YSc2CuAl3Ge2 (Amm2) by r2SCAN → N(E) within ~0.2 eV of EF 0.445 states/eV per atom
V₂Ru, (0001)-oriented slab, ~13 Å slab cut parallel to {111} of the cubic parent structure, with Ta occupying the outermost V sites by HISS → N(E) within ~0.2 eV of EF 0.548 states/eV per atom
(010) NbW₄Mo surface (Amm2, orthorhombic), thickness t = 7.9 Å by HSE06 → N(E) within ~0.2 eV of EF 0.588 states/eV per atom
(100) ZrNbN surface (P4/nmm, tetragonal), thickness t = 4.9 Å by HSE06 (remark: doubtful) → N(E) within ~0.2 eV of EF 0.442 states/eV per atom
Au4InGa2, (10-11) film, about 11 Å thick (on the ordered crystal's own axes) by r2SCAN → N(E) within ~0.2 eV of EF 0.351 states/eV per atom
(100) Co₆Pd surface (I4/mmm, tetragonal), thickness t = 6.3 Å by vdW-DF → N(E) within ~0.2 eV of EF 1.183 states/eV per atom, electron spin polarization in an energy window around EF -74.00 %, largest local spin magnetic moment μ_spin 1.903 μB
AgTeSe4 (P2/c), (110) surface, 7.9 Å film by PBEsol → N(E) within ~0.2 eV of EF 0.446 states/eV per atom
Mg₃RhCu₂, (110)-oriented slab, ca. 9 Å thick by WC (remark: doubtful) → N(E) within ~0.2 eV of EF 0.635 states/eV per atom
Co₄AgAl₅ (P4/mmm, tetragonal) by HSE06 → N(E) within ~0.2 eV of EF 0.293 states/eV per atom
(001) Nb₈Fe surface (Fmmm, orthorhombic), thickness t = 13.6 Å by HSE06 → N(E) within ~0.2 eV of EF 0.857 states/eV per atom
YIrSi (Pnma), (010) surface, 6.3 Å film by HSE06 → N(E) within ~0.2 eV of EF 0.427 states/eV per atom
ordered Sb₂Se₁.₅Te₁.₅ (Immm, orthorhombic) by HSE06 → N(E) within ~0.2 eV of EF 0.493 states/eV per atom
(110) Au₄Ag₃Al surface (P4/mmm, tetragonal), thickness t = 10.5 Å by PBEsol (remark: doubtful) → N(E) within ~0.2 eV of EF 0.298 states/eV per atom
Co₂Pt, (110)-oriented slab, ~7 Å slab cut parallel to {100} of the cubic parent structure, with Rh occupying the outermost Co sites by PBEsol → N(E) within ~0.2 eV of EF 1.430 states/eV per atom, electron spin polarization in an energy window around EF -16.47 %, largest local spin magnetic moment μ_spin 1.871 μB
Ca3Mg2In2 (Immm), (100) surface, 9.3 Å film by HSE12s → N(E) within ~0.2 eV of EF 0.533 states/eV per atom
LaRuIn (P-62m, hexagonal) by vdW-DF-cx → N(E) within ~0.2 eV of EF 0.725 states/eV per atom
(010) Ba₂Au₆AgZn surface (C2/m, monoclinic), thickness t = 6.9 Å by PBEsol (remark: doubtful) → N(E) within ~0.2 eV of EF 0.316 states/eV per atom
LaPd2Sb2 (P4/nmm), (100) surface, 9.3 Å film by r2SCAN → N(E) within ~0.2 eV of EF 0.514 states/eV per atom
NbRhNi2 (Pmmn) by r2SCAN-L → N(E) within ~0.2 eV of EF 0.497 states/eV per atom
MnFe₂PdNi₂, (110)-oriented slab, ~7 Å thick, outermost Mn replaced by Pt by r2SCAN → N(E) within ~0.2 eV of EF 0.698 states/eV per atom, electron spin polarization in an energy window around EF -57.58 %, largest local spin magnetic moment μ_spin 3.983 μB
Ti2PtNi2, (100) film, about 10 Å thick (on the ordered crystal's own axes), with Fe for the outermost Ni by PBEsol → N(E) within ~0.2 eV of EF 0.968 states/eV per atom, electron spin polarization in an energy window around EF -25.87 %, largest local spin magnetic moment μ_spin 2.463 μB
Hf₃S₂SeTe₃ (R3, rhombohedral) by optB88-vdW → N(E) within ~0.2 eV of EF 0.129 states/eV per atom
(10-10) Hf₂ZrMo₃N₆ surface (P-62m, hexagonal), thickness t = 4.4 Å by vdW-DF-C09 → N(E) within ~0.2 eV of EF 0.679 states/eV per atom
ReGa3 (P42/mnm), (100) surface, 6.5 Å film by r2SCAN → N(E) within ~0.2 eV of EF 0.437 states/eV per atom